Simulation summary

compound  case  functional  remark  result
Si3H8 adsorbed on Si-terminated NbSi2(10-12) precovered with 3.9 N(CH3)2 per nm²  1.53 nm² cell  rev-vdW-DF2  an adsorbed state may be short-lived; it may split as it lands  longest silicon-hydrogen bond length in the adsorbate 1.50 Å; d_Si–Si of the adsorbed species 2.35 Å
Si3H8 adsorbed on Si-terminated CoSi2(111) precovered with 4.0 (Cp) per nm²  1.49 nm² cell  rev-vdW-DF2  the layer has a lower arrangement that the search missed  longest silicon-hydrogen bond length in the adsorbate 1.50 Å; max. Si-Si bond length (adsorbate) 2.36 Å
Si3H8 adsorbed on Si-terminated C54-TiSi2(111) precovered with 3.9 (Cp) per nm²  1.82 nm² cell  rev-vdW-DF2  it may split as it lands; the layer has a lower arrangement that the search missed  longest silicon-hydrogen bond length in the adsorbate 1.50 Å; d_Si–Si of the adsorbed species 2.35 Å